Calculated properties

We ran rev-vdW-DF2 on the (10-10) surface of SnGe [P-3m1] (11.1 Å film, hydrogen-capped) (remark: doubtful: it includes the strain energy of another functional's geometry) and found that its surface formation energy with respect to the bulk and H₂ molecules is 0.353 J/m². We ran MACE-MPA-0 (machine-learned potential) on the (100) surface of Si5C [I-4m2] (7.1 Å film, hydrogen-capped) and found that its surface formation energy with respect to the bulk and H₂ molecules is -0.325 J/m². We ran WC on the (100) facet of GeSi₅ [Imm2] (7.7 Å layer with hydrogen surface passivation) (remark: doubtful: it includes the strain energy of another functional's geometry) and found that its surface formation energy with respect to the bulk and H₂ molecules is 0.135 J/m². We ran DFT-LDA on the (100) facet of SnSi₂ [I4̄m2] (8.2 Å layer with hydrogen surface passivation) (remark: doubtful: it includes the strain energy of another functional's geometry) and found that its surface formation energy with respect to the bulk and H₂ molecules is 0.171 J/m². When the (110) facet of ordered Sn₀.₂₅Si₀.₇₅ [C2/m] (7.7 Å layer with hydrogen surface passivation) is calculated with MACE-MPA-0 (machine-learned potential), the surface formation energy with respect to the bulk and H₂ molecules is 0.158 J/m². We ran r²SCAN on the (110) facet of zinc-blende Si₀.₅Ge₀.₅ [F4̄3m] (5.9 Å layer with hydrogen surface passivation) and found that its surface formation energy with respect to the bulk and H₂ molecules is 0.226 J/m². When the (010) facet of ordered Si₀.₅Sn₀.₅ [Imm2] (3.7 Å layer with hydrogen surface passivation) is calculated with GGA-PBE, the surface formation energy with respect to the bulk and H₂ molecules is 0.187 J/m². When the (110) facet of diamond (carbon) (6.3 Å layer with hydrogen surface passivation) is calculated with GGA-PBE, the surface formation energy with respect to the bulk and H₂ molecules is -0.815 J/m². We ran GGA-PBE on the (101̄0) facet of ordered Ge₀.₇₅Si₀.₂₅ [P6₃mc] (10.3 Å layer with hydrogen surface passivation) (remark: doubtful: it includes the strain energy of another functional's geometry) and found that its surface formation energy with respect to the bulk and H₂ molecules is 0.272 J/m². We ran DFT-LDA on the (0001) facet of hexagonal diamond tin (7.6 Å layer with hydrogen surface passivation) and found that its surface formation energy with respect to the bulk and H₂ molecules is 0.350 J/m². We ran DFT-LDA on the (110) facet of diamond cubic silicon (3.8 Å layer with hydrogen surface passivation) and found that its surface formation energy with respect to the bulk and H₂ molecules is 0.032 J/m². When the (100) facet of ordered Ge₀.₈Si₀.₂ [C2/m] (11.6 Å layer with hydrogen surface passivation) is calculated with PET-OMat-S (machine-learned potential), the surface formation energy with respect to the bulk and H₂ molecules is 0.307 J/m². We ran PW91 on the (110) facet of germanium [Ia3̄] (5.0 Å layer with hydrogen surface passivation) (remark: doubtful: it includes the strain energy of another functional's geometry) and found that its surface formation energy with respect to the bulk and H₂ molecules is 0.167 J/m². We ran GGA-PBE on the (010) facet of SnSi₅ [Imm2] (17.8 Å layer with hydrogen surface passivation) (remark: doubtful: it includes the strain energy of another functional's geometry) and found that its surface formation energy with respect to the bulk and H₂ molecules is 0.143 J/m². When the (100) surface of SnGe3 [Pmn21] (6.3 Å film, hydrogen-capped) is calculated with GGA-PBE, the surface formation energy with respect to the bulk and H₂ molecules is 0.360 J/m². When the (100) facet of SnGe₄Si [Imm2] (6.1 Å layer with hydrogen surface passivation) is calculated with PET-OMat-S (machine-learned potential), the surface formation energy with respect to the bulk and H₂ molecules is 0.219 J/m².